Simulation summary

HSE06 run on AsHfPZr (space group #160) finished: density of states within about 0.4 eV of the Fermi level = 0.134 states/eV per atom
HSE06 run on Pt₉Sn₂Zn (space group #123), Bi_Sn, site fraction 1/8 finished: density of states within about 0.4 eV of the Fermi level = 0.406 states/eV per atom